Relaxed structures from a DFT study of In on P's site near the interface of Al2O3 on In-terminated InP(001)

They can include metastable forms and reference structures, such as a clean host or a free molecule. Learned potentials proposed many of the starting structures, and made any amorphous part.

A periodic cell (Al58H2In57O98P47, charge -1, net moment 1 μB), relaxed in r2SCAN:
262
Lattice="11.8136 0 0 0 11.8136 0 0.3338 0.4991 31.6408" pbc="T T T"
In 9.026 3.12 0.047
In 0.459 0.107 0.075
O 7.929 10.945 0.072
In 11.285 6.933 0.178
In 6.101 0.172 0.406
In 2.808 3.093 0.363
In 8.894 9.372 0.986
In 3.057 9.205 1.059
In 11.028 4.503 1.28
P 4.524 4.729 1.569
P 7.471 1.849 1.704
P 7.446 7.45 1.751
P 1.472 7.545 1.869
P 1.606 1.539 1.956
P 10.689 10.815 1.953
P 4.738 10.671 2.067
In 9.006 0.4 3.235
In 5.982 3.317 3.17
In 9.136 6.043 3.187
In 3.104 6.103 3.224
In 0.188 3.124 3.401
In 6.114 8.958 3.374
In 0.176 9.167 3.394
In 3.143 0.279 3.466
P 7.515 4.695 4.725
P 7.597 10.582 4.714
P 4.652 1.81 4.801
P 1.704 4.64 4.809
P 4.526 7.58 4.795
P 10.473 7.628 4.768
P 10.443 1.748 4.867
P 1.668 10.583 4.896
In 6.098 0.234 6.201
In 0.168 6.145 6.201
In 6.06 6.133 6.235
In 9.027 9.116 6.236
In 0.121 0.246 6.282
In 3.152 3.21 6.307
In 8.946 3.239 6.257
In 3.115 9.077 6.312
P 1.619 1.735 7.739
P 7.521 1.714 7.744
P 10.474 4.698 7.71
P 7.517 7.65 7.708
P 4.599 10.601 7.724
P 4.605 4.689 7.777
P 1.608 7.607 7.75
P 10.472 10.573 7.759
In 3.087 0.242 9.189
In 8.998 0.243 9.207
In 0.119 3.206 9.184
In 6.053 3.189 9.217
In 3.089 6.14 9.206
In 9 6.176 9.17
In 0.124 9.086 9.204
In 6.044 9.108 9.195
P 4.546 1.729 10.68
P 10.473 1.722 10.684
P 1.575 4.698 10.675
P 7.529 4.7 10.664
P 4.57 7.614 10.676
P 10.464 7.618 10.695
P 1.58 10.592 10.667
P 7.513 10.579 10.683
In 6.047 0.268 12.129
In 3.046 3.213 12.113
In 9.001 3.226 12.12
In 3.028 9.064 12.084
In 8.97 9.085 12.143
In 11.919 0.23 12.176
In 11.92 6.141 12.184
In 6.053 6.151 12.16
P 4.519 10.547 13.492
P 1.55 1.791 13.612
P 7.516 1.782 13.588
P 4.535 4.667 13.601
P 10.401 10.563 13.643
P 10.451 4.654 13.668
P 7.548 7.593 13.669
P 1.568 7.651 13.651
In 3.076 0.246 14.908
In 6.03 9.169 14.979
In 8.955 0.302 15.08
In 5.985 3.183 15.081
In 3.044 6.121 15.059
In 11.805 9.029 15.138
In 11.877 3.186 15.196
In 8.994 6.081 15.191
P 1.45 10.747 16.37
P 4.661 1.483 16.451
P 4.638 7.592 16.454
P 7.307 10.777 16.47
P 1.592 4.708 16.597
P 10.433 1.647 16.681
P 7.463 4.578 16.651
P 10.52 7.456 16.76
In 2.996 9.124 17.459
In 8.836 9.124 17.545
In 3.04 2.923 17.646
In 6.34 6.426 17.964
In 0.346 0.403 18.189
In 8.859 2.989 18.18
O 1.494 7.964 18.347
In 6.03 0.352 18.448
In 0.5 6.163 18.462
O 7.304 8.112 18.592
O 1.498 2.022 18.779
O 7.758 1.41 19.13
O 4.407 3.32 19.15
H 9.61 4.067 19.304
O 2.633 10.17 19.303
O 8.578 10.261 19.349
O 4.28 0.681 19.741
O 3.299 5.98 19.661
Al 1.273 9.011 19.728
O 5.586 10.242 19.786
O 0.651 4.585 19.905
Al 7.101 9.302 19.901
O 11.367 9.332 19.946
Al 4.534 4.827 19.991
O 6.008 5.831 19.959
O 11.512 11.774 20.109
Al 1.07 2.907 20.229
Al 10.057 10.661 20.313
Al 3.935 10.85 20.317
O 11.686 6.937 20.607
Al 4.327 2.231 20.73
Al 7.905 1.42 20.938
O 11.348 2.462 20.982
O 6.192 2.178 21.098
Al 3.012 6.802 21.138
O 2.214 8.332 21.08
O 2.538 2.922 21.223
O 9.469 0.45 21.313
Al 0.374 5.485 21.39
O 7.091 8.235 21.36
Al 6.126 6.72 21.534
Al 10.906 8.325 21.466
O 4.686 4.014 21.578
O 9.515 9.531 21.578
O 8.466 3.06 21.674
Al 11.31 0.798 21.793
O 3.13 10.641 21.982
Al 10.19 3.254 22.108
Al 6.622 3.672 22.105
O 2.038 5.642 22.126
O 4.464 6.902 22.128
O 7.236 11.946 22.102
O 4.215 1.163 22.319
O 10.842 4.884 22.381
O 1.178 0.899 22.528
O 6.841 5.433 22.535
Al 2.99 4.067 22.586
O 9.797 7.373 22.606
Al 8.406 8.558 22.646
O 0.276 9.055 22.634
Al 2.096 9.25 22.614
Al 5.888 1.057 22.789
Al 8.877 11.518 22.99
Al 2.794 12.133 22.976
O 10.772 11.457 23.189
O 10.897 2.297 23.422
O 6.418 2.667 23.548
Al 10.148 6.007 23.636
O 1.523 3.723 23.751
O 2.794 8.087 23.778
O 8.45 9.975 23.816
Al 0.962 2.034 23.936
O 4.058 4.73 23.873
Al 11.691 10.203 23.947
Al 3.713 6.542 23.981
O 7.529 7.686 23.978
O 8.74 1.12 24.123
Al 7.12 6.005 24.237
O 1.698 10.312 24.225
O 8.83 5.175 24.431
O 6.078 0.417 24.547
O 2.719 1.225 24.517
O 11.614 6.337 24.595
Al 7.237 1.734 24.779
O 5.224 6.834 24.841
Al 1.083 5.087 24.88
Al 10.2 1.657 25.087
Al 8.066 8.943 25.24
Al 2.287 8.946 25.25
O 11.986 1.433 25.381
Al 4.935 4.539 25.396
O 6.676 4.757 25.413
O 2.507 5.955 25.383
O 10.889 9.532 25.352
O 6.249 9.545 25.517
O 9.34 7.573 25.747
Al 8.415 4.131 25.902
Al 11.25 7.737 25.881
Al 3.636 1.367 26.036
O 10.125 3.33 25.997
Al 5.295 8.162 26.028
Al 6.018 11.223 26.018
O 4.539 2.939 26.117
O 7.738 2.495 26.22
O 1.128 8.291 26.386
O 3.617 8.712 26.359
O 9.654 0.475 26.45
O 0.964 4.254 26.457
O 4.498 11.773 26.683
O 8.459 9.753 26.811
Al 10.164 10.527 26.792
Al 0.709 0.958 26.946
O 4.384 5.302 27
O 12.031 11.15 27.132
Al 2.515 5.056 27.182
O 10.985 6.476 27.202
Al 9.22 6.641 27.239
O 6.439 7.466 27.228
O 2.342 1.409 27.272
Al 11.343 3.588 27.274
O 8.527 5.052 27.442
O 6.874 12.066 27.372
Al 8.345 1.297 27.58
Al 2.499 8.038 27.751
Al 4.722 3.595 27.893
O 11.51 1.967 28.016
O 1.8 6.395 28.139
Al 7.504 8.908 28.17
Al 5.449 6.319 28.262
O 10.695 9.46 28.25
O 2.993 3.748 28.386
O 4.049 7.508 28.547
O 5.9 9.729 28.518
Al 5.33 12.059 28.512
O 4.824 2 28.586
O 6.032 4.617 28.631
Al 11.949 6.147 28.622
O 8.716 7.54 28.604
Al 0.356 10.302 28.649
O 8.407 2.676 28.746
O 1.921 9.46 28.848
Al 3.029 1.815 28.918
Al 7.753 4.255 28.905
O 11.648 4.405 28.884
O 9.196 12.138 28.988
O 3.627 11.854 29.281
Al 10.714 1.094 29.375
Al 9.869 8.55 29.547
Al 5.075 8.565 29.534
O 8.31 9.61 29.646
O 11.302 7.255 29.75
O 11.834 11.595 29.82
O 6.056 7.128 29.899
Al 2.924 10.459 29.986
Al 8.019 11.276 29.979
O 6.402 12.028 30.006
O 1.758 2.038 30.144
Al 0.562 3.358 30.187
O 7.979 4.849 30.577
O 10.974 2.269 30.691
O 4.11 9.358 30.713
H 4.36 2.804 31.01
O 10.405 9.001 31.197
O 1.253 4.429 31.396
O 2.109 10.841 31.481
In 6.737 6.232 31.628

A periodic cell (Al58H2In57O98P47), relaxed in r2SCAN:
262
Lattice="11.8136 0 0 0 11.8136 0 0.3338 0.4991 31.6408" pbc="T T T"
H 4.301 1.608 0.027
O 7.765 10.968 0.121
In 11.182 6.942 0.221
In 0.295 11.785 0.191
In 5.808 0.326 0.304
In 2.716 2.834 0.387
In 8.725 9.362 0.931
In 3.029 9.165 1.035
In 10.93 4.444 1.254
P 4.442 4.584 1.433
P 7.433 1.76 1.667
P 7.396 7.361 1.739
P 1.43 7.485 1.813
P 1.449 1.435 2.028
P 10.564 10.692 1.992
P 4.72 10.612 2.05
In 5.952 3.235 3.087
In 3.038 5.981 3.133
In 8.915 0.344 3.233
In 9.039 6.154 3.301
In 6.047 8.904 3.38
In 0.164 9.097 3.372
In 3.113 0.187 3.458
In 0.045 3.069 3.452
P 7.507 4.605 4.662
P 4.468 7.457 4.73
P 7.548 10.506 4.712
P 4.625 1.756 4.755
P 1.656 4.559 4.768
P 10.494 7.583 4.8
P 10.369 1.636 4.891
P 1.637 10.501 4.888
In 6.052 0.176 6.188
In 0.168 6.053 6.223
In 6.042 6.07 6.195
In 0.102 0.167 6.287
In 3.124 3.14 6.275
In 8.913 3.166 6.269
In 3.093 8.978 6.283
In 8.984 9.071 6.25
P 1.597 1.675 7.716
P 7.475 1.65 7.733
P 4.589 4.625 7.731
P 10.442 4.631 7.702
P 1.589 7.54 7.744
P 7.483 7.58 7.684
P 4.562 10.525 7.691
P 10.449 10.505 7.758
In 3.066 0.179 9.173
In 8.973 0.191 9.201
In 0.102 3.145 9.18
In 6.022 3.136 9.212
In 3.087 6.079 9.193
In 8.974 6.121 9.166
In 0.107 9.023 9.208
In 6.018 9.055 9.181
P 7.503 4.647 10.65
P 4.519 1.673 10.661
P 10.452 1.669 10.67
P 1.562 4.644 10.653
P 4.553 7.562 10.662
P 10.44 7.561 10.683
P 1.561 10.54 10.653
P 7.489 10.525 10.664
In 6.032 0.225 12.12
In 3.031 3.166 12.106
In 8.986 3.183 12.112
In 3.016 9.021 12.077
In 8.954 9.041 12.135
In 6.04 6.108 12.157
In 11.912 6.094 12.174
In 11.906 11.999 12.171
P 4.505 10.509 13.481
P 7.499 1.742 13.575
P 1.535 1.751 13.6
P 4.519 4.625 13.588
P 1.554 7.61 13.636
P 10.386 10.522 13.628
P 10.438 4.613 13.654
P 7.534 7.555 13.658
In 3.069 12.029 14.902
In 6.024 9.14 14.973
In 8.947 0.269 15.07
In 5.976 3.151 15.077
In 3.038 6.09 15.052
In 11.798 8.998 15.13
In 11.87 3.156 15.19
In 8.988 6.05 15.183
P 4.649 1.458 16.45
P 4.632 7.565 16.444
P 1.441 10.721 16.358
P 7.298 10.754 16.46
P 7.453 4.556 16.641
P 1.583 4.684 16.588
P 10.425 1.618 16.668
P 10.51 7.432 16.75
In 2.998 9.107 17.45
In 8.834 9.11 17.54
In 3.039 2.91 17.65
In 6.342 6.414 17.959
In 0.352 0.394 18.177
In 8.857 2.97 18.167
O 1.491 7.955 18.339
In 6.029 0.342 18.449
In 0.496 6.156 18.449
O 7.297 8.105 18.588
O 1.491 2.017 18.783
O 7.75 1.406 19.132
O 4.407 3.324 19.148
H 9.621 4.045 19.284
O 2.634 10.169 19.288
O 8.575 10.26 19.337
O 4.281 0.689 19.745
O 3.305 5.99 19.653
Al 1.27 9.009 19.716
O 5.586 10.248 19.779
O 0.65 4.589 19.899
Al 7.098 9.302 19.892
O 11.366 9.341 19.932
Al 4.535 4.833 19.987
O 6.013 5.832 19.957
O 11.506 11.781 20.097
Al 1.069 2.912 20.231
Al 10.051 10.665 20.3
Al 3.929 10.855 20.307
O 11.694 6.951 20.6
Al 4.33 2.241 20.732
Al 7.905 1.433 20.94
O 11.351 2.47 20.998
O 6.196 2.195 21.106
Al 3.016 6.816 21.127
O 2.216 8.345 21.073
O 2.538 2.936 21.223
O 9.469 0.46 21.311
Al 0.382 5.499 21.38
O 7.095 8.245 21.36
Al 6.13 6.73 21.526
Al 10.91 8.338 21.458
O 4.687 4.029 21.578
O 9.52 9.54 21.568
O 8.471 3.075 21.676
Al 11.314 0.795 21.769
O 3.122 10.663 21.971
Al 10.194 3.271 22.117
Al 6.632 3.69 22.105
O 2.043 5.658 22.12
O 4.468 6.92 22.121
O 7.242 11.976 22.124
O 4.218 1.186 22.327
O 10.854 4.903 22.377
O 1.172 0.921 22.53
O 6.852 5.452 22.535
Al 2.995 4.085 22.582
O 9.805 7.39 22.607
Al 8.415 8.577 22.642
O 0.277 9.077 22.627
Al 2.096 9.269 22.603
Al 5.892 1.089 22.799
Al 8.882 11.55 23
Al 2.791 12.154 22.972
O 10.775 11.485 23.188
O 10.889 2.349 23.457
O 6.432 2.699 23.557
Al 10.168 6.026 23.63
O 1.531 3.746 23.758
O 2.795 8.109 23.77
O 8.466 9.997 23.813
Al 0.946 2.064 23.927
O 4.059 4.758 23.869
Al 11.694 10.227 23.939
Al 3.724 6.571 23.963
O 7.543 7.711 23.985
O 8.746 1.133 24.163
Al 7.148 6.027 24.23
O 1.701 10.335 24.217
O 8.854 5.197 24.435
O 2.72 1.244 24.517
O 6.071 0.459 24.561
O 11.622 6.362 24.605
Al 7.24 1.769 24.8
O 5.23 6.859 24.832
Al 1.093 5.111 24.881
Al 10.206 1.697 25.111
Al 2.294 8.971 25.24
Al 8.08 8.972 25.239
O 11.992 1.464 25.388
Al 4.955 4.585 25.378
O 6.697 4.792 25.416
O 2.515 5.986 25.387
O 10.901 9.566 25.358
O 6.262 9.581 25.513
O 9.354 7.607 25.757
Al 8.437 4.167 25.91
Al 11.26 7.762 25.882
Al 3.652 1.411 26.015
O 10.142 3.36 26.044
Al 5.306 8.193 26.011
Al 6.029 11.255 26.021
O 4.566 2.977 26.108
O 7.755 2.535 26.241
O 3.628 8.747 26.348
O 1.138 8.325 26.389
O 9.682 0.519 26.501
O 0.974 4.298 26.471
O 4.513 11.827 26.699
O 8.472 9.791 26.81
Al 10.176 10.556 26.791
Al 0.736 0.988 26.938
O 4.409 5.35 26.983
O 12.053 11.183 27.133
Al 2.532 5.114 27.166
O 10.993 6.518 27.229
Al 9.228 6.683 27.25
O 6.454 7.504 27.218
O 2.362 1.467 27.267
Al 11.375 3.622 27.303
O 6.889 12.111 27.363
O 8.538 5.093 27.45
Al 8.359 1.331 27.605
Al 2.514 8.077 27.743
Al 4.746 3.65 27.865
O 11.578 2.001 28.054
O 1.809 6.438 28.148
Al 5.46 6.364 28.244
Al 7.507 8.957 28.166
O 10.707 9.501 28.266
O 3.023 3.808 28.359
O 4.058 7.541 28.537
O 5.901 9.76 28.499
Al 5.321 12.119 28.481
O 4.845 2.074 28.613
O 6.043 4.665 28.633
Al 11.962 6.188 28.643
O 8.716 7.585 28.611
Al 0.385 10.32 28.633
O 8.438 2.717 28.782
O 1.946 9.497 28.847
Al 3.057 1.894 28.89
Al 7.761 4.294 28.894
O 11.679 4.437 28.928
O 9.199 12.181 29.05
O 3.607 11.927 29.275
Al 10.749 1.096 29.366
Al 5.074 8.608 29.52
Al 9.86 8.597 29.55
O 8.305 9.664 29.653
O 11.302 7.279 29.789
O 11.898 11.623 29.816
O 6.057 7.17 29.896
Al 2.922 10.526 29.986
Al 7.979 11.327 30.017
O 6.372 12.065 29.957
Al 0.567 3.397 30.247
O 1.976 2.273 30.269
O 7.968 4.856 30.578
O 11.059 2.218 30.719
O 4.112 9.415 30.696
O 10.352 9.026 31.216
O 2.104 10.869 31.498
In 9.291 3.524 31.631
O 1.131 4.432 31.56
In 6.672 6.182 31.586

A periodic cell (Al58H2In57O98P47, charge +1, net moment 1 μB), relaxed in r2SCAN:
262
Lattice="11.8136 0 0 0 11.8136 0 0.3338 0.4991 31.6408" pbc="T T T"
H 4.29 1.564 0.069
O 7.745 10.946 0.146
In 11.122 6.835 0.199
In 5.759 0.28 0.336
In 0.287 11.676 0.256
In 2.68 2.818 0.374
In 8.691 9.322 0.94
In 3 9.072 1.021
In 10.808 4.311 1.198
P 4.408 4.574 1.393
P 7.454 1.766 1.61
P 1.368 7.414 1.797
P 7.325 7.363 1.754
P 1.433 1.392 2.005
P 10.529 10.634 2.01
P 4.663 10.551 2.052
In 5.916 3.224 3.035
In 2.996 5.943 3.129
In 8.897 0.322 3.219
In 11.796 2.98 3.416
In 8.848 6.179 3.4
In 5.991 8.893 3.416
In 0.141 9.036 3.374
In 3.076 0.14 3.458
P 4.608 1.724 4.709
P 1.585 4.506 4.718
P 7.427 4.54 4.688
P 4.419 7.418 4.731
P 7.52 10.493 4.699
P 10.453 7.531 4.788
P 10.326 1.592 4.899
P 1.598 10.459 4.883
In 6.022 0.158 6.185
In 3.084 3.103 6.233
In 0.135 6.001 6.22
In 5.979 6.038 6.22
In 8.953 9.049 6.246
In 0.072 0.127 6.294
In 8.885 3.128 6.289
In 3.057 8.948 6.292
P 1.574 1.645 7.696
P 7.44 1.619 7.736
P 4.529 4.579 7.721
P 10.411 4.599 7.702
P 1.55 7.501 7.732
P 7.451 7.553 7.669
P 4.535 10.501 7.678
P 10.418 10.47 7.755
In 3.043 0.156 9.169
In 8.945 0.163 9.206
In 5.987 3.112 9.213
In 11.898 3.114 9.178
In 3.051 6.052 9.196
In 8.945 6.1 9.165
In 5.993 9.034 9.178
In 11.895 8.991 9.21
P 7.475 4.625 10.639
P 4.529 7.537 10.649
P 1.54 10.514 10.642
P 4.493 1.647 10.659
P 10.432 1.642 10.661
P 1.536 4.617 10.652
P 10.415 7.535 10.68
P 7.464 10.498 10.662
In 6.014 0.206 12.121
In 3.013 3.147 12.108
In 8.968 3.165 12.104
In 3.002 9.003 12.074
In 8.937 9.022 12.136
In 6.021 6.092 12.155
In 11.893 6.073 12.176
In 11.892 11.978 12.168
P 4.49 10.492 13.479
P 1.52 1.731 13.597
P 7.485 1.725 13.569
P 4.506 4.607 13.584
P 10.422 4.592 13.65
P 1.542 7.591 13.63
P 10.374 10.503 13.623
P 7.52 7.536 13.654
In 3.062 12.019 14.903
In 3.032 6.078 15.05
In 6.019 9.13 14.971
In 8.943 0.259 15.065
In 5.969 3.139 15.077
In 11.793 8.986 15.126
In 11.864 3.144 15.19
In 8.98 6.035 15.181
P 4.63 7.554 16.439
P 1.434 10.71 16.356
P 4.644 1.445 16.453
P 7.295 10.746 16.456
P 7.446 4.545 16.642
P 1.583 4.669 16.587
P 10.419 1.607 16.666
P 10.507 7.42 16.745
In 3.004 9.105 17.442
In 8.838 9.107 17.534
In 3.051 2.909 17.661
In 6.347 6.415 17.954
In 0.361 0.398 18.17
In 8.856 2.966 18.165
O 1.504 7.95 18.337
In 6.039 0.342 18.45
In 0.5 6.155 18.436
O 7.301 8.106 18.585
O 1.498 2.017 18.791
O 7.749 1.411 19.15
O 4.428 3.324 19.156
H 9.63 4.031 19.287
O 2.648 10.173 19.28
O 8.584 10.263 19.334
O 3.33 5.996 19.651
Al 1.284 9.01 19.709
O 4.302 0.698 19.764
O 5.599 10.254 19.779
O 0.666 4.597 19.901
Al 7.108 9.305 19.885
O 11.383 9.354 19.926
Al 4.558 4.837 19.987
O 6.038 5.834 19.96
O 11.509 11.794 20.094
Al 1.085 2.921 20.236
Al 10.059 10.673 20.292
Al 3.942 10.861 20.302
O 11.717 6.968 20.603
Al 4.351 2.249 20.745
Al 7.916 1.45 20.956
O 11.372 2.481 21.024
O 6.214 2.214 21.14
Al 3.038 6.828 21.119
O 2.236 8.356 21.07
O 2.557 2.943 21.226
O 9.48 0.478 21.325
Al 0.405 5.515 21.376
O 7.115 8.259 21.36
Al 6.153 6.742 21.52
Al 10.931 8.356 21.453
O 4.704 4.045 21.586
O 9.544 9.557 21.568
O 8.49 3.092 21.697
Al 11.331 0.797 21.755
O 3.136 10.685 21.967
Al 10.213 3.289 22.131
Al 6.661 3.711 22.124
O 2.066 5.673 22.122
O 4.489 6.932 22.118
O 7.264 12.013 22.171
O 4.239 1.21 22.356
O 10.877 4.922 22.377
O 1.183 0.935 22.541
O 6.875 5.474 22.545
Al 3.021 4.097 22.576
O 9.824 7.413 22.607
Al 8.436 8.603 22.637
O 0.297 9.107 22.625
Al 2.117 9.288 22.592
Al 5.913 1.128 22.836
Al 8.897 11.593 23.026
Al 2.807 12.169 22.979
O 10.789 11.527 23.209
O 10.897 2.398 23.498
O 6.465 2.737 23.598
Al 10.195 6.048 23.62
O 1.558 3.762 23.754
O 2.825 8.133 23.762
O 8.495 10.026 23.813
Al 0.953 2.089 23.925
O 4.081 4.774 23.871
Al 3.755 6.591 23.944
Al 11.72 10.26 23.933
O 7.569 7.742 23.99
O 8.755 1.159 24.231
Al 7.166 6.061 24.232
O 1.727 10.36 24.215
O 8.886 5.229 24.447
O 2.74 1.25 24.532
O 6.082 0.508 24.613
O 11.651 6.393 24.593
O 5.265 6.878 24.817
Al 7.25 1.813 24.866
Al 1.124 5.141 24.856
Al 10.232 1.723 25.134
Al 2.325 8.995 25.228
Al 8.11 9.004 25.231
O 12.015 1.488 25.4
Al 4.989 4.595 25.367
O 6.731 4.816 25.424
O 2.54 6.018 25.375
O 10.934 9.606 25.363
O 6.292 9.613 25.517
O 9.386 7.65 25.749
Al 8.465 4.205 25.91
Al 11.294 7.793 25.861
Al 3.697 1.422 26.009
Al 5.336 8.218 25.987
O 4.612 2.989 26.11
O 10.154 3.375 26.08
Al 6.065 11.277 26.053
O 7.772 2.58 26.334
O 3.66 8.766 26.337
O 1.006 4.323 26.448
O 1.167 8.358 26.384
O 9.713 0.561 26.571
O 4.55 11.847 26.736
O 8.498 9.827 26.806
Al 10.204 10.579 26.793
Al 0.793 1.004 26.929
O 4.435 5.373 26.966
Al 2.56 5.143 27.138
O 11.023 6.55 27.207
Al 9.264 6.725 27.232
O 6.47 7.535 27.212
O 12.081 11.214 27.159
O 2.41 1.485 27.266
Al 11.429 3.638 27.286
O 8.568 5.132 27.447
O 6.925 12.144 27.403
Al 8.38 1.366 27.659
Al 2.544 8.1 27.727
Al 4.762 3.677 27.858
O 11.647 2.022 28.065
O 1.84 6.46 28.13
Al 5.462 6.402 28.227
Al 7.531 8.988 28.155
O 3.041 3.835 28.34
O 10.727 9.534 28.277
O 4.078 7.57 28.536
O 5.93 9.792 28.506
Al 5.338 12.151 28.5
O 4.873 2.112 28.631
O 6.044 4.711 28.639
Al 11.993 6.216 28.615
O 8.735 7.61 28.599
Al 0.424 10.317 28.635
O 1.988 9.516 28.839
Al 3.085 1.924 28.887
Al 7.758 4.432 28.882
O 11.693 4.465 28.903
O 8.424 2.811 28.975
O 9.205 0.461 29.123
Al 10.826 1.07 29.34
O 3.629 11.959 29.303
Al 5.103 8.632 29.515
Al 9.878 8.61 29.547
O 8.341 9.702 29.633
O 11.338 7.308 29.761
O 11.93 11.607 29.845
O 6.082 7.194 29.89
Al 2.956 10.541 29.99
Al 7.983 11.342 30.038
O 6.389 12.1 29.975
O 1.992 2.307 30.25
Al 0.574 3.406 30.203
O 8.025 4.963 30.569
O 11.025 2.259 30.667
O 4.147 9.43 30.698
In 9.053 3.172 31.178
O 10.308 8.956 31.244
O 2.113 10.822 31.5
O 1.061 4.413 31.557
In 6.656 6.204 31.592
